Compound  Case  Theory  Remark  Result
Si–O bond cleavage in SiF3-OSi(OH)3 (a cluster model of SiO2) by F⁻ in aqueous solution  4 additional explicit water molecules, 1 M etchant, associative mechanism  ωB97M-V/C-PCM//B3LYP-D4  this method missed its lab check  G(INT4, adduct) − G(separated reactants) at 25 °C -24.2 kJ/mol; relative Gibbs energy of transition state 5 (Si–O scission, 25 °C, separated reactants = 0) -18.7 kJ/mol; G_rel of the product complex (25 °C, reference: infinitely separated reactants) -39.7 kJ/mol
H3PO4-facilitated splitting of the Si–N linkage of Si(NH2)3-NH2 (a molecular model of silicon nitride) by water in aqueous media  3 additional explicit water molecules, 1 M etchant, associative mechanism  DLPNO-CCSD(T)/CBS//B3LYP-D4 plus ωB97M-V/SMD solvation  this method missed its lab check  G(INT4, adduct) − G(separated reactants) at 25 °C -64.2 kJ/mol; Gibbs free energy of the fourth transition state (Si-N bond cleavage) relative to the separated reactants at 25 °C -24.4 kJ/mol
aqueous Si–N bond cleavage by H3PO4 at a Si(OH)-NH corner site of the Si4(NH)6 cage model of silicon nitride (other corners H-terminated)  3 additional explicit water molecules, 1 M etchant, associative mechanism  ωB97M-V/SMD//B3LYP-D4  this method missed its lab check  G(INT4, adduct) − G(separated reactants) at 25 °C -27.2 kJ/mol; ΔG(TS3, Si–N cleavage) vs. separated reactants at 25 °C -26.2 kJ/mol
Si(OSiH3)F2–OSiH3 + H3O⁺(aq) (Si–O acid hydrolysis, SiO2 cluster model)  with 1 more explicit water and 1 M etchant, adduct-forming associative path  ωB97M-V/SMD//B3LYP-D4  this method missed its lab check; with so few waters the separated reactants lie too high, so the etchant seems too reactive  G(INT4, adduct) − G(separated reactants) at 25 °C 86.4 kJ/mol; Gibbs energy change from the separated reactants to the fifth intermediate (adduct) at 25 °C 85.4 kJ/mol; Gibbs free energy of the fourth transition state (Si-O bond cleavage) relative to the separated reactants at 25 °C 85.7 kJ/mol; G_rel of the product complex (25 °C, reference: infinitely separated reactants) 61.1 kJ/mol
the aqueous cleavage of the Si-O bond of Si(OH)3-OSn(OH)3 (a cluster model of a silicate of Sn) by H3PO4  3 further explicit waters, etchant at 1 mol/L, associative path  LC-ωPBE-D3(BJ)/SMD//B3LYP-D4  this method missed its lab check; includes the metal's uptake of water; the metal may hold too few waters; forms with a further bridge, which can be much lower, were left out  G(INT4, adduct) − G(separated reactants) at 25 °C -0.5 kJ/mol